Relaxed structures from a DFT study of the gas-phase reaction Ru(C2H5)Cp(CO)2 + SiF(OH)(OSiH3)2 → Ru(OSiF(OSiH3)2)Cp(CO)2 + C2H6; second reactant: a molecular model of a silanol beside a fluoride, surface modeled: silica

They can include metastable forms and fragments. Learned potentials proposed many of the starting structures.

A free molecule (7 C, 1 F, 11 H, 5 O, 1 Ru and 3 Si atoms, singlet), relaxed in ωB97X-D3(BJ):
28
pbc="F F F"
Ru 1.253 0.334 0.723
C 1.361 2.473 1.193
H 1.926 3.183 0.589
C 1.867 1.734 2.298
H 2.879 1.792 2.696
C 0.786 0.936 2.828
H 0.836 0.268 3.687
C -0.361 1.193 2.038
H -1.323 0.69 2.128
C -0.026 2.128 1.014
H -0.708 2.529 0.266
C 1.856 0.566 -1.048
O 2.247 0.784 -2.098
C 2.572 -0.988 1.064
O 3.376 -1.758 1.307
O -0.008 -1.208 0.186
Si -1.227 -0.937 -0.785
F -2.282 0.116 -0.158
O -2.055 -2.308 -1.056
Si -1.799 -3.839 -0.514
H -1.88 -3.898 0.968
H -0.472 -4.341 -0.952
H -2.861 -4.699 -1.093
O -0.811 -0.273 -2.217
Si -1.206 1.066 -3.068
H -2.671 1.149 -3.295
H -0.771 2.286 -2.331
H -0.499 1.019 -4.37

The reactants' complex (9 C, 1 F, 17 H, 5 O, 1 Ru and 3 Si atoms, singlet), relaxed in ωB97X-D3(BJ):
36
pbc="F F F"
Ru -0.589 0.64 1.397
C 1.522 0.671 1.035
H 1.837 -0.338 0.72
H 1.773 1.335 0.194
C 2.343 1.072 2.26
H 2.13 2.105 2.58
H 2.146 0.419 3.125
H 3.427 1.015 2.049
C -0.798 -0.172 3.478
H -0.323 0.269 4.353
C -2.113 0.137 2.976
H -2.799 0.873 3.395
C -2.359 -0.684 1.849
H -3.265 -0.692 1.244
C -1.201 -1.514 1.639
H -1.09 -2.28 0.873
C -0.258 -1.203 2.66
H 0.728 -1.655 2.77
C -0.886 0.958 -0.408
O -1.094 1.143 -1.524
C -0.423 2.474 1.713
O -0.33 3.595 1.925
O 0.608 -1.95 -1.041
H 0.561 -1.245 -0.382
Si 0.878 -1.503 -2.58
F 1.781 -2.632 -3.234
O 1.662 -0.097 -2.644
Si 1.637 1.371 -3.384
H 0.434 1.501 -4.24
H 1.633 2.425 -2.34
H 2.86 1.506 -4.213
O -0.49 -1.434 -3.435
Si -2.118 -1.508 -3.243
H -2.63 -2.72 -3.929
H -2.733 -0.299 -3.84
H -2.466 -1.583 -1.8
